First-principles data

clean (010) face of orthorhombic NiSi (Pnma, shortest axis b), surface Si atom (bonded to 4 Ni and Si, and to F of the adsorbate; 0.1 Å above the adsorbate-free surface's top heavy atom; one of 3 alike) beside reacted SF6 (split into F3S (on Ni) and 3 × F (on Si)), coverage 0.89 per nm²; r2SCAN+rVV10 (remark: the thin slab distorts; the surface is metastable, as it has a lower form; other products may be lower); shortest bond length Si-Ni: 2.27 Å; longest bond length Si-Ni: 2.42 Å; bond length Si-Si: 2.51 Å; bond length Si-F (to the adsorbate): 1.61 Å